Task: estimate the harmonic transition-state theory on optB88-vdW//rev-vdW-DF2 result for the reaction CHCC(O)CCHCHC* → CCHCHCC(C)O* + CH* on Ir(111) (remark: the same calculation in rev-vdW-DF2 missed its lab check on barriers).
Answer: log10 of the forward rate constant in s⁻¹ at 200 °C -0.4, log10 of the forward rate constant in s⁻¹ at 300 °C 2.0, log10 of the forward rate constant in s⁻¹ at 400 °C 3.7 and log10 of the reverse reaction rate per site in s⁻¹ at unit coverages and 300 °C -0.5

Task: estimate the rev-vdW-DF2 result for a 2-atom Cu cluster on α-cristobalite SiO2(101) with 4.9 NH2 per nm² (unreacted with the surface) (remark: the same calculation in r2SCAN+rVV10 missed its lab check; may include a change of the surface itself; the surface is metastable, as it has a lower form).
Answer: energy of the heaped or upright form less the flat-lying form 0.11 eV

Task: estimate the r2SCAN-D4//ωB97X-D3(BJ) result for the dipolar dissociation (DD) channel e⁻ + BClBr$_2$ → Br⁻ + [BClBr]⁺ + e⁻ (gas phase) (remark: not checked against measurements).
Answer: thermodynamic energy threshold E$_{thr}$ at 0 K 8.17 eV

Q: What does RPBE-D3//r2SCAN+rVV10 give for XeF2 adsorbed on hydroxylated rutile SnO2(110), with 4.7 terminal OH and 4.7 bridging OH per nm² (coverage 0.78 per nm², intact) (remark: not checked against measurements; depends on the slab's thickness)?
A: The E$_{ad}$ (negative values indicate attraction to the surface) is -0.32 eV.

Q: What does scalar-relativistic r2SCAN give for an isolated neutral F–Ti atom pair (most stable electronic state found within the spin-unrestricted approach)?
A: The difference between the numbers of majority- and minority-spin electrons at 1.5 Å is 3.

Q: What does r2SCAN+rVV10 give for perovskite-phase KTaO$_3$ ((001)-oriented film under -1% biaxial strain, space group P4mm) (remark: not checked against measurements)?
A: The Ta-site ECoN is 6, the largest Ta displacement magnitude u$_{max}$ from ideal positions is 0.05 Å and the largest O displacement magnitude u$_{max}$ from ideal positions is 0.00 Å.

Q: What does rev-vdW-DF2 give for the band of the Si-O stretch of OH bonded to Si (mixed with the motion of the slab's own bonds; bend of OH bonded to Si; the higher in wavenumber of 2 such; one mode per cell) at the reacting site after the step H2O(g) → OH* + H* (at the two atoms of one dimer (bare Si and bare Si)) on Si(001)-2×1 surface without adsorbates (slab model with a cell area of 2.4 nm²) (remark: the product may have lower forms)?
A: The harm. freq. is 856 cm-1.

Q: What does r2SCAN+rVV10//rev-vdW-DF2 give for an adlayer of CH3O on Rh(211) (1.07 nm² cell) (remark: the surface itself rearranges; lies above a mixture of thinner and denser layers in rev-vdW-DF2; the slab's lower magnetic state isn't used)?
A: The mean formation energy per adsorbate at 11.2 per nm², referenced to CH$_4$(g), H$_2$O(g) and H$_2$(g) is 1.34 eV.

Q: What does r2SCAN+rVV10 give for the reaction MoCl5 → MoCl4* + Cl* at a full inhibitor layer of trimethoxy(phenyl)silane (bound by SiPh(OMe)3 → SiC9H13O3* + ½ H2; 1.3 per nm²) on bare molybdenum(110) (1.54 nm² periodic slab model) (remark: not checked against measurements; other bonds change too)?
A: The reaction energy from the separated reactants to the adsorbed products is -6.38 eV.

Task: estimate the PBEsol ΔSCF on r2SCAN+rVV10 geometries result for an O atom (in C4H10AlO; bonded to C and Al; accepting 3 H bonds from N) of the adsorbed product of the step N-H* + AlMe2(OiPr) → N-AlMe(OiPr)* + CH4 on β-Si$_3$N$_4$(0001) (6.0 NH$_2$/nm², 6.0 NH/nm²) (adsorbed at a surface density of 0.67 × 10¹⁴ per cm²) (remark: its lab check passed, but had no case like this; the product may have lower forms).
Answer: O 1s core-level binding energy (CLBE, from the surface's pre-adsorption vacuum level, aligned to one measured peak) 534.89 eV

Task: estimate the LAK on r2SCAN geometries result for a Ga atom (with a share of the trapped electrons; neighbours O at 1.80, 1.81 and 1.83 Å; nearest metal Zn at 3.08 Å; 2.48 Å from the defect) at an O vacancy (charge 0; the missing O was bonded to 1 Ga and 3 Zn; nearest metals Zn at 1.4 Å, Zn at 1.6 Å, Zn at 2.0 Å, Ga at 2.5 Å and Zn at 2.9 Å) in a-InGaZnO (In:Ga:Zn = 1:3:6) (remark: such values missed their lab check; a learned potential made the glass).
Answer: ⁷¹Ga quadrupole coupling constant (C_Q) 56.4 MHz and electric field gradient asymmetry parameter 0.26

Task: estimate the HSE06 on r2SCAN geometries result for an In atom (bonded to 6 O; 2.68 Å from the defect) at interstitial H (charge +1; as a hydroxyl; nearest metals Ga at 2.4 Å, Ga at 2.6 Å, In at 2.7 Å, In at 2.8 Å and Ga at 2.9 Å) in a-InGaZnO$_4$ model prepared by cooling at 270 K/ps (remark: such values missed their lab check, which had only other elements; a learned potential made the glass).
Answer: nuclear quadrupole interaction constant C_Q(¹¹⁵In) 244 MHz